Simulation summary

We ran PET-MAD, by classical dynamics on Li3(SO4)F in P4/nmm (element: Li, temperature: 600, vacancies: 2) (remark: an upper limit) and found that its log₁₀ of the lithium self-diffusion coefficient (or its upper limit) from molecular dynamics with a universal machine-learning potential at 600 K with 2% of Li sites vacant is -6.88 cm²/s and its log σ_ion (or upper bound) for Li from uMLIP MD at T = 600 K and 2% Li-site vacancy concentration is -1.73 S/cm.
We ran PET-MAD, by classical dynamics on KLiO in Cmce, orthorhombic (element: Li, temperature: 600, vacancies: 2) (remark: an upper limit) and found that its log₁₀ of the lithium self-diffusion coefficient (or its upper limit) from molecular dynamics with a universal machine-learning potential at 600 K with 2% of Li sites vacant is -7.72 cm²/s and its log σ_ion (or upper bound) for Li from uMLIP MD at T = 600 K and 2% Li-site vacancy concentration is -2.90 S/cm.